Calculated properties

Crystal; Symmetry; System; Theory; Computed minimum direct band gap [eV]
PbVO₃; No. 11; (010)-layered antiferromagnetic order; TM; 0.967
Sn₂BiNbO₆; No. 146; -; B1WC; 3.362